First-principles data

[r2SCAN] amorphous In-Ga-Zn-O (In:Ga:Zn = 3:1:1), In atom (bonded to 5 O and 1 H; to 5 O without the defect; 2.22 Å from the defect) at an O vacancy with one H 2.9 Å away (charge -1; as H on metal; the missing O was bonded to 2 In, 1 Ga and 1 Zn; the metals nearest to the vacant site are Ga at 1.4 Å, In at 2.0 Å, In at 2.2 Å, Zn at 2.4 Å and Ga at 3.2 Å) (remark: such values missed their lab check, which had only other elements; a learned potential made the glass; the structure isn't a minimum in HSE06; it may ionize in a larger cell; metals trap two of the electrons, and in HSE06 such forms are almost never as stable as charge +1): nuclear quadrupole interaction constant C_Q(¹¹⁵In) = 240 MHz, asymmetry ηQ of the quadrupole coupling tensor = 0.86
[PBEsol on r2SCAN geometries] W(110)/a-HfO2/W(110) (+6.2 O/nm²), interstitial H (1.2 Å outside the electrode's outer plane; nearest its centre are H at 0.0 Å, W at 1.9 Å and W at 1.9 Å) in a stack (remark: atoms' shifts narrowly missed their lab check; one small model of the interface; the stack has a lower, rebuilt form): defect-induced initial-state ΔEB(W 4f) for one atom at a distance of 3.5 Å from the defect center = 0.01 eV, defect-induced initial-state ΔEB(W 4f) for one atom at a distance of 3.6 Å from the defect center = 0.02 eV, defect-induced initial-state ΔEB(Hf 4f) for one atom at a distance of 3.7 Å from the defect center = 0.04 eV
[r2SCAN on r2SCAN+rVV10 geometries] amorphous Al3O3N, reaction Al-O + NH3 → Al-NH2 + H-O of one molecule with one Al-O bond, at one 1.77 Å bond picked as typical, with the attacked Al bonded to 3 O and 1 N, and the leaving O to 3 Al at angles of 112° and 114° to the bond (remark: not checked against measurements; a learned potential made the glass; other bonds change too; the search is unsure in glasses with a metal): ΔE(free molecule + empty glass → pre-reaction complex) = 1.04 eV
[r2SCAN on rescaled PBEsol geometries] Ni (space group Fm-3m), free-standing 3 nm thick (111) film, 15-atomic-layer film with current flowing along [10-1] at 300 K (remark: not checked against measurements): ballistic conductance per unit width at E − EF = -0.2 eV = 55.8 G₀/nm, ballistic conductance per unit width at E − EF = -0.1 eV = 56.8 G₀/nm, ballistic conductance per unit width at E − EF = +0.1 eV = 60.9 G₀/nm, ballistic conductance per unit width at E − EF = +0.2 eV = 60.3 G₀/nm
[r2SCAN] Ni segregant at the Al-terminated Ir(111)/α-Al2O3(0001) coincidence interface, most stable interstitial site, 0.77 nm² per solute atom, 3:1 coincidence of surface unit cells, 30° in-plane rotation, strain in Al2O3 of -1.1% and -1.1% (remark: not checked against measurements; an idealized interface, with no sites tried inside the Al2O3; the cell's two interfaces act on each other across the thin layer): energy of the segregated solute minus that of the solute on a substitutional site in bulk Ir = 0.47 eV
[r2SCAN] monoclinic HfO2, tin–carbon defect pair (SnHf–CO), O site with 3 Hf ligands, mean bond length 2.08 Å, net spin moment 0 μB when the charge is +2 and 1 μB when it is +1, metastable geometry at charge +1 (remark: it has rearranged away from the named sites; one charge is never the lowest (negative U); the host also self-traps holes; such values missed their lab check): PL FWHM (0 K, hole capture, initial charge +1) = 0.47 eV
[r2SCAN+rVV10 on rev-vdW-DF2 geometries] uncoated W2N(001) in the tetragonal β-Mo2N structure type, ordered monolayer of the thiol C10H5F17S (R-SH → RS* + ½ H2, R = 1H,1H,2H,2H-perfluorodecyl) (remark: not checked against measurements; the uncoated surface has a lower, rebuilt form; a small difference, which magnifies errors): differential reaction energy per molecule from 2.18 to 2.73 molecules/nm² (negative = favorable) = -3.4 eV, differential reaction energy per molecule from 2.73 to 3.64 molecules/nm² (negative = favorable) = -3.2 eV
[r2SCAN ΔSCF] periclase (MgO), magnesium-site lead (PbMg), charge 0, atom: Pb with 6 O at 2.33 to 2.34 Å, part of the defect (remark: such values missed their lab check, which had only other elements; the frozen core may make Pb's shifts too large): ΔEB(Pb 4f) relative to Pb_Mg (q = +2) = -2.49 eV, initial-state component of the Pb 4f XPS chemical shift, referenced to lead substituting for magnesium in the +2 charge state = -2.54 eV, final-state contribution to the Pb 4f core-level shift relative to Pb on the Mg site in charge state +2 = 0.05 eV
[r2SCAN-D4/SMD//B3LYP-D4 with no outer waters] the aqueous equilibrium [Ge(HPO4)(OH)4]²⁻ + H3PO4 ⇌ [Ge(HPO4)(H2PO4)(OH)3(H2O)]²⁻, ligand, in any protonation state: phosphate (remark: not checked against measurements, and ωB97M-V/SMD's mean absolute error on binding constants is 9.3 log units): log Keq at 25 °C = 8.6
[r2SCAN] one nitrogen atom introduced into the amorphous Ta50Si20N30 structure, in one cell, at the highest saddle of the easiest endless path, with nearby atoms Si 1.70, Si 1.78, Ta 2.11, Ta 2.19 Å away (remark: a learned potential made the glass): net Bader charge of the nitrogen atom = -2.12 e, approximate partial atomic volume of nitrogen = 9.9 Å³, largest displacement of any host atom (here Si) = 0.39 angstrom
[r2SCAN] a-GaZnO (Ga:Zn = 1:1), O atom (bonded to 1 Ga and 2 Zn; 3.24 Å from the defect) at an O vacancy holding one H (charge +1; as H on metal; the missing O was bonded to 1 Ga and 3 Zn; nearest metals Ga at 1.9 Å, Zn at 2.1 Å, Zn at 2.7 Å, Ga at 2.8 Å and Zn at 3.1 Å) (remark: not checked against measurements; a learned potential made the glass; without the cell's charged background, about 0.2 eV higher per unit of positive charge; with the core hole its sign may differ): initial-state O 1s core-level shift (CLS) from the mean O binding energy in the defect-free film = -0.30 eV, initial-state O 1s core-level binding energy shift relative to the same atom in the defect-free structure = 0.08 eV
[r2SCAN] interstitially incorporated Ni in amorphous HfAl2O5, +2 charge state, average over supercells (remark: a learned potential made the glass): QTAIM charge of Ni at the start of migration = 1.24 e, total magnetization at the starting point of the migration path = 2 μ_B, distance from Ni to its nearest atom at the start of migration = 1.92 angstrom, deformation energy of the glass, initial site of the hop = 1.76 eV
[ωB97M-V//ωB97X-D3(BJ)] gas-phase protolysis Ir(EtCp)(CO)2 + HI → IrI(CO)2 + EtCpH, EtCpH: 1-ethylcyclopentadiene (remark: this method missed its lab check on activation energies): ΔH‡ (298 K, singlet path, vs. separated reactants) = 98.7 kJ mol⁻¹
[HSE06 on r2SCAN geometries] pristine rutile TiO2(110), recoil ejection of Ti from the surface, Ti atom 1.44 Å below the topmost atom, with 5 Ti-O bonds to the surface, recoil along the outward surface normal, 1.15 nm² cell, 0 K (remark: not checked against measurements; the free atom's calculated spin isn't the real one's): frozen-geometry removal energy E_rem of neutral Ti = 20.89 eV
[r2SCAN] In2O3 with an amorphous structure, In atom (bonded to 4 O; 3.99 Å from the defect) at an O vacancy (charge +2; the missing O was bonded to 3 In; nearest metals In at 2.3 Å, In at 2.4 Å, In at 3.3 Å, In at 3.4 Å and In at 4.0 Å) (remark: such values missed their lab check, which had only other elements; a learned potential made the glass; includes a lasting rearrangement of the glass): nuclear quadrupole interaction constant C_Q(¹¹⁵In) = 264 MHz, asymmetry ηQ of the quadrupole coupling tensor = 0.83
[G0W0@ωB97X-D3(BJ)//ωB97X-D3(BJ)] gaseous GeClI2, name: chlorodiiodogermyl radical (remark: not checked against measurements): binding energy of occupied level 1 counted down from the HOMO, degenerate levels counted once = 8.9 eV, binding energy of occupied level 2 counted down from the HOMO, degenerate levels counted once = 10.0 eV, binding energy of occupied level 3 counted down from the HOMO, degenerate levels counted once = 10.3 eV, binding energy of occupied level 4 counted down from the HOMO, degenerate levels counted once = 10.6 eV, binding energy of occupied level 5 counted down from the HOMO, degenerate levels counted once = 11.0 eV, binding energy of occupied level 6 counted down from the HOMO, degenerate levels counted once = 11.2 eV